Computed values

compound & symmetry & system & functional & remark & result & measured \\
\hline
IrNiSb & P4/nmm & - & vdW-DF2 & - & atomic volume 17.5 Å³ per atom & - \\
LiHg$_2$TlSe$_2$S$_2$ & C2 & - & GGA-PBEsol & - & incompressibility 41 GPa & - \\
scheelite-type yttrium arsenate & - & - & AK13 & doubtful & hole eff. mass (directional harmonic avg.) 2.489 m_e & - \\
t-hafnium dioxide & - & - & GGA-PBEsol & doubtful: two programs disagree under PBEsol & lattice thermal conductivity (κ$_{xx}$ + κ$_{yy}$ + κ$_{zz}$)/3 at 300 K 4.706 W/mK; phonon thermal conductivity κ$_{ph}$ in the plane normal to c at 300 K 5.059 W/mK; Tr(κ$_L$)/3 at 300 K with zero isotopic mass variance 4.710 W/mK & HfO2 (monoclinic, P21/c): thermal conductivity 1.14 W/(m K) \\
BaAg$_2$TiF$_8$ & P2/m & - & r²SCAN & without LO-TO splitting & highest-frequency Γ mode without LO–TO splitting 590 cm-1 & - \\
MgHgZnSe$_3$ & P3m1 & -3% biaxial strain in the (11-20) plane & r²SCAN & - & strain energy per atom 12.28 meV per atom; mean in-plane normal stress in the tension-positive convention -2.470 GPa & - \\
Hf$_2$CB & I4$_1$/amd & on the lattice of Hf2CN & r²SCAN & - & average nearest-neighbour interatomic distance 2.248 Å; average of the 6 shortest interatomic distances from the B site 2.316 Å & - \\
BaCa$_3$O$_4$ & P4/mmm & - & LDA & doubtful & m$_e$* 0.52 m_e & - \\
Mn$_2$FeNi & Pmm2 & at 2 GPa & r²SCAN & without LO-TO splitting & highest-frequency Γ mode without LO–TO splitting 337 cm-1 & - \\
AgHg$_2$AlTe$_4$ & I$\bar{4}$2m & at 1.5 GPa & r²SCAN & without LO-TO splitting & highest-frequency Γ mode without LO–TO splitting 308 cm-1 & - \\
Na$_2$Li$_2$PtO$_4$ & C2/m & - & r²SCAN & - & wavenumber of the lowest-lying optical phonon at the Brillouin zone centre (negative if imaginary) 162.1 cm-1; one-third of the trace of the high-frequency dielectric tensor 3.947; mean long-wavelength refractive index 1.987 & - \\
Hf$_2$Zr$_4$TiVN$_4$ & Imm2 & - & HSE & - & density of electronic states g(E) within roughly 0.4 eV on either side of the Fermi level 0.360 states/eV per atom & - \\